| Formula | Case | Method | Remark | Result |
|---|---|---|---|---|
| (2×1)-reconstructed Si(100) surface with each dimer atom capped by a single H | band of the bend of SiH bonded to three Si (8 modes per cell) at the reacting site before the step Si-H* + SiCl4 → Si-SiCl3* + HCl, 1.2 nm² surface cell | r²SCAN+rVV10 | not checked against measurements | infrared intensity (per cell, field normal to the surface) 0.9 km/mol |
| α-cristobalite SiO2(101) with 4.9 single silanols per nm² | band of the O-H stretch of weakly hydrogen-bonded OH bonded to Si (one mode per cell) at the reacting site before the step O-Hf(C5H5)(OH)2* + H2O → O-Hf(OH)3* + CpH (earlier: HfCp(NMe2)3 binds at O-H and loses NMe2 as HNMe2, then H2O replaces the grafted group's NMe2 with OH, releasing HNMe2 (twice)), 1.6 nm² cell | PBEsol | not checked against measurements; rough, from few k-points | infrared intensity (per cell, summed over both in-plane directions) 530 km/mol |
| β-Si$_3$N$_4$(0001) (NH$_2$: 6.0 nm⁻², NH: 6.0 nm⁻²) | band of the antisymmetric N-H stretch of NH2 bonded to Hf (one mode per cell) at the reacting site before the step N-Hf(NH2)(NEtMe)2* + NH3 → N-Hf(NH2)2(NEtMe)* + HNEtMe (earlier: Hf(NEtMe)4 binds at N-H and loses NEtMe as HNEtMe, then NH3 replaces the grafted group's NEtMe with NH2, releasing HNEtMe), 1.5 nm² surface cell | PBEsol | not checked against measurements | infrared intensity (per cell, field normal to the surface) 0.0 km/mol |
| bare (0001) surface of α-Al$_2$O$_3$ | band of the C-H stretch of CH3 bonded to Si (the higher in wavenumber of 2 such; one mode per cell) at the reacting site after the step SiMe3Cl → SiMe3* + Cl*, 1.4 nm² surface cell | PBEsol | not checked against measurements; other bonds also changed, which the equation doesn't show; the product may have lower forms; rough, from few k-points | infrared intensity (per cell, summed over both in-plane directions) 5.7 km/mol |
| AlN(10$\bar{1}$0) with all Al on-top sites singly occupied by OH and all N on-top sites by H | band of the O-H stretch of weakly hydrogen-bonded OH bonded to Al (one mode per cell) at the reacting site after the step O-H* + Hf(NMe2)4 → O-Hf(NMe2)3* + HNMe2, 0.9 nm² surface cell | r²SCAN+rVV10 | not checked against measurements; noisy force constants; the product may have lower forms | infrared intensity (per cell, field normal to the surface) 33 km/mol |
| otherwise Cl-covered Ge(001)-2×1 | band of the antisymmetric Si-H stretch of SiH3 bonded to Ge (2 modes per cell) at the reacting site after the step SiH4(g) → SiH3* + H* (at the two atoms of one dimer (bare Ge and bare Ge)), 2.6 nm² cell | rev-vdW-DF2 | not checked against measurements; the product may have lower forms | infrared intensity (per cell, field normal to the surface) 1.1 km/mol |
| amorphous InGaZnO$_4$ surface model (OH coverage = 6.9 nm⁻²) | band of the bend of OH bonded to Ga and In (mixed with the bend of OH bonded to two Zn; the 3rd highest in wavenumber of 3 such; one mode per cell) at the reacting site after the step O-H* + AlMe3 → O-AlMe2* + CH4, 1.2 nm² surface cell | PBEsol | not checked against measurements; one small patch, and a learned potential made the glass; the product may have lower forms; rough, from few k-points | infrared intensity (per cell, summed over both in-plane directions) 75 km/mol |
| clean Ru(0001) surface | band of the N-C stretch of CH3 bonded to N (one mode per cell) at the reacting site after the step NMe2* → NMe* + CH3* (earlier: NMe2 is adsorbed alone), 1.0 nm² surface cell | r²SCAN+rVV10 | not checked against measurements; the product may have lower forms | infrared intensity (per cell, field normal to the surface) 7.4 km/mol |